Al2 Ba1 In2(010) surface (space group Imm2), t<sub>film</sub> = 9.5 Å | PET-OMAD-S (machine-learned potential) | surface energy: 0.6 J/m2
B2NP (space group P3m1), (11-20) surface, 7.2 Å film | revPBE (remark: doubtful: it includes the strain energy of another functional's geometry) | surface energy: -0.1 J/m2
Au2AgSn (space group P-6m2), (11-20) surface, 6.2 Å film | PBEsol+D3(BJ) (remark: doubtful: it includes the strain energy of another functional's geometry) | surface energy: 1.4 J/m2
Nb1 O4 Ti1(100) surface (space group I-4m2), t<sub>film</sub> = 5.9 Å | r2SCAN+rVV10 (remark: doubtful: it includes the strain energy of another functional's geometry) | surface energy: 1.1 J/m2
NiAl6 (space group R-3m), (11-20) surface, 5.6 Å film | r²SCAN (remark: doubtful: it includes the strain energy of another functional's geometry) | surface energy: 1.2 J/m2
As2 Ca1 V2(11-20) surface (space group P-3m1), t<sub>film</sub> = 7.9 Å | PBE | surface energy: 1.1 J/m2
half-Heusler YAuPb(110) surface, t<sub>film</sub> = 11.9 Å | r²SCAN (remark: doubtful: it includes the strain energy of another functional's geometry) | surface energy: 1.1 J/m2
rock-salt PbTe (space group Fm-3m), (001) surface, 9.8 Å film | PBE | surface energy: 0.2 J/m2
rhombohedral Sb (space group R-3m), (0001) surface, 11.0 Å film | PET-MAD-S 1.6 (machine-learned potential) | surface energy: 0.2 J/m2
Ni1 Ru1 Si2(100) surface (space group P2<sub>1</sub>), t<sub>film</sub> = 9.1 Å | PBEsol | surface energy: 2.8 J/m2
hexagonal germanium(IV) oxide(0001) surface, t<sub>film</sub> = 9.5 Å | PBE+D3 | surface energy: 1.0 J/m2
Nb3VC2N2 (space group P-6m2), (11-20) surface, 5.4 Å film | PBE | surface energy: 1.5 J/m2
Co1 Fe4(100) surface (space group C2/m), t<sub>film</sub> = 10.4 Å | PBE (remark: doubtful: it includes the strain energy of another functional's geometry) | surface energy: 3.1 J/m2
TiMoSi4 (space group P2/c), (001) surface, 5.9 Å film | LDA (remark: doubtful: it includes the strain energy of another functional's geometry) | surface energy: 2.3 J/m2
rock-salt HfN (space group Fm-3m), (001) surface, 11.2 Å film | PBEsol | surface energy: 1.7 J/m2
C1 Sc2 Se1(11-20) surface (space group R-3m), t<sub>film</sub> = 5.3 Å | CHGNet 0.3.0 (machine-learned potential) | surface energy: 1.2 J/m2
As1 B2 Ga1 N2(010) surface (space group Cm), t<sub>film</sub> = 7.5 Å | PET-MAD-S 1.6+D3(BJ) (machine-learned potential) | surface energy: 0.5 J/m2
Cs1 O4 Se1(001) surface (space group I4<sub>1</sub>/amd), t<sub>film</sub> = 10.9 Å | PBEsol | surface energy: 0.1 J/m2
Ag1 Hf1 Rb1 Te3(010) surface (space group P2<sub>1</sub>/m), t<sub>film</sub> = 12.5 Å | PW91 (remark: doubtful: it includes the strain energy of another functional's geometry) | surface energy: 0.2 J/m2
TiAl3-type NbGa<sub>3</sub>(100) surface, t<sub>film</sub> = 3.8 Å | PBE | surface energy: 1.6 J/m2
copper indium selenide(11-20) surface (space group R3m), t<sub>film</sub> = 8.2 Å | PET-OMat-S (machine-learned potential) | surface energy: 0.3 J/m2
CoCu2 (space group Fm-3m), (111) surface, 12.8 Å film | MACE-MPA-0 (machine-learned potential) (remark: doubtful: the cells may differ in a second way, such as a distortion that only some of them made, so their differences needn't come from the stated change) | surface energy: -1.3 J/m2
Ni4 Pt1(100) surface (space group C2/m), t<sub>film</sub> = 3.6 Å | EAM (force field) | surface energy: 2.4 J/m2
ordered Ta<sub>0.5</sub>Nb<sub>0.5</sub>N(100) surface (space group Imm2), t<sub>film</sub> = 4.4 Å | PET-OMAD-S (machine-learned potential) | surface energy: 3.0 J/m2